Simulation summary

Compound	Symmetry	Method	Remark	Result
Fe4Co4Ni5 intermetallic	I4/m	DFT (r2SCAN)	-	stiffness matrix element C11 270 GPa; stiffness matrix element C12 175 GPa; stiffness matrix element C13 171 GPa; stiffness matrix element C33 251 GPa; stiffness matrix element C44 138 GPa; stiffness matrix element C66 114 GPa
Sr2Ni2Ag intermetallic	Immm	DFT (r2SCAN)	-	stiffness matrix element C11 96.9 GPa; stiffness matrix element C12 58.1 GPa; stiffness matrix element C13 31.9 GPa; stiffness matrix element C22 67.8 GPa; stiffness matrix element C23 38.4 GPa; stiffness matrix element C33 79.4 GPa
NbW2Mo3 intermetallic	Cmmm	DFT (r2SCAN)	-	stiffness matrix element C11 428 GPa; stiffness matrix element C12 164 GPa; stiffness matrix element C13 219 GPa; stiffness matrix element C22 483 GPa; stiffness matrix element C23 166 GPa; stiffness matrix element C33 433 GPa
Ba3MgGe2O8	P-3	DFT (r2SCAN)	-	stiffness matrix element C15 3.5 GPa
La4SnSbO	Cmcm	r²SCAN+rVV10	-	stiffness matrix element C11 113 GPa; stiffness matrix element C12 39.6 GPa; stiffness matrix element C13 24.5 GPa; stiffness matrix element C22 114 GPa; stiffness matrix element C23 38.6 GPa; stiffness matrix element C33 121 GPa
RbBaNbS4	P21/m	r²SCAN+rVV10	-	stiffness matrix element C46 -1.9 GPa
ordered InSe0.5S0.5	P3m1	r²SCAN+rVV10	elastically unstable	stiffness matrix element C11 45.2 GPa; stiffness matrix element C12 17.2 GPa; stiffness matrix element C13 3.8 GPa; stiffness matrix element C33 21.7 GPa; stiffness matrix element C44 -6.0 GPa; stiffness matrix element C14 -0.8 GPa
Y6AsP2S3	C2/m	DFT (r2SCAN)	-	stiffness matrix element C11 202 GPa; stiffness matrix element C12 32.0 GPa; stiffness matrix element C13 35.0 GPa; stiffness matrix element C22 171 GPa; stiffness matrix element C23 73.9 GPa; stiffness matrix element C33 163 GPa
ordered GeTe0.2Se0.8	C2/m	DFT (r2SCAN)	-	stiffness matrix element C11 100 GPa; stiffness matrix element C12 42.1 GPa; stiffness matrix element C13 21.1 GPa; stiffness matrix element C22 118 GPa; stiffness matrix element C23 12.0 GPa; stiffness matrix element C33 106 GPa
CrVO4-type titanium(III) phosphate	-	r²SCAN+U	-	stiffness matrix element C11 283 GPa; stiffness matrix element C12 87.9 GPa; stiffness matrix element C13 100 GPa; stiffness matrix element C22 161 GPa; stiffness matrix element C23 52.2 GPa; stiffness matrix element C33 124 GPa
rubidium peroxide	Immm	DFT (r2SCAN)	-	stiffness matrix element C44 9.8 GPa; stiffness matrix element C55 6.5 GPa; stiffness matrix element C66 10.3 GPa
HgIn4Te3 (mercury indium telluride)	P2/c	r²SCAN+rVV10	-	stiffness matrix element C44 18.3 GPa; stiffness matrix element C55 23.4 GPa; stiffness matrix element C66 12.2 GPa; stiffness matrix element C15 -11.2 GPa; stiffness matrix element C25 11.1 GPa; stiffness matrix element C35 0.1 GPa
V2MoSiO6	P1	r²SCAN+U	-	stiffness matrix element C11 335 GPa; stiffness matrix element C12 166 GPa; stiffness matrix element C13 153 GPa; stiffness matrix element C22 349 GPa; stiffness matrix element C23 165 GPa; stiffness matrix element C33 335 GPa
BaV(BO3)2	R-3	r²SCAN+U	-	stiffness matrix element C11 300 GPa; stiffness matrix element C12 92.4 GPa; stiffness matrix element C13 70.0 GPa; stiffness matrix element C33 87.3 GPa; stiffness matrix element C44 23.0 GPa; stiffness matrix element C14 11.0 GPa
MgMn4Si8O22	P1	r²SCAN+U	-	stiffness matrix element C45 8.9 GPa; stiffness matrix element C46 0.5 GPa; stiffness matrix element C56 -17.4 GPa
Ni2MnGa	C2/m	DFT (r2SCAN)	-	stiffness matrix element C46 -0.3 GPa
YAgW2O8	P-1	DFT (r2SCAN)	-	stiffness matrix element C11 194 GPa; stiffness matrix element C12 57.4 GPa; stiffness matrix element C13 105 GPa; stiffness matrix element C22 116 GPa; stiffness matrix element C23 54.2 GPa; stiffness matrix element C33 229 GPa
Ba2Mg3Pd2 intermetallic	C2/m	DFT (r2SCAN)	-	stiffness matrix element C11 53.8 GPa; stiffness matrix element C12 23.9 GPa; stiffness matrix element C13 20.2 GPa; stiffness matrix element C22 60.6 GPa; stiffness matrix element C23 35.5 GPa; stiffness matrix element C33 52.6 GPa
Sr3Pd3Zn8 intermetallic	Immm	DFT (r2SCAN)	-	stiffness matrix element C44 22.5 GPa; stiffness matrix element C55 37.6 GPa; stiffness matrix element C66 33.1 GPa
double perovskite Ba2LuNbO6	-	DFT (r2SCAN)	-	stiffness matrix element C11 305 GPa; stiffness matrix element C12 78.4 GPa; stiffness matrix element C44 82.6 GPa
SrCaN (strontium calcium nitride)	C2/m	r²SCAN+rVV10	-	stiffness matrix element C11 47.5 GPa; stiffness matrix element C12 6.4 GPa; stiffness matrix element C13 10.9 GPa; stiffness matrix element C22 89.3 GPa; stiffness matrix element C23 25.5 GPa; stiffness matrix element C33 81.4 GPa
Ti3ZnAl2 intermetallic	Cmmm	DFT (r2SCAN)	-	stiffness matrix element C11 169 GPa; stiffness matrix element C12 99.3 GPa; stiffness matrix element C13 70.6 GPa; stiffness matrix element C22 169 GPa; stiffness matrix element C23 71.0 GPa; stiffness matrix element C33 205 GPa
Ba2Ag2S3 (barium silver sulfide)	C2/m	r²SCAN+rVV10	-	stiffness matrix element C11 80.6 GPa; stiffness matrix element C12 18.2 GPa; stiffness matrix element C13 41.0 GPa; stiffness matrix element C22 107 GPa; stiffness matrix element C23 56.5 GPa; stiffness matrix element C33 77.3 GPa
CaSiB	P-6m2	DFT (r2SCAN)	-	stiffness matrix element C11 267 GPa; stiffness matrix element C12 54.0 GPa; stiffness matrix element C13 31.2 GPa; stiffness matrix element C33 158 GPa; stiffness matrix element C44 73.1 GPa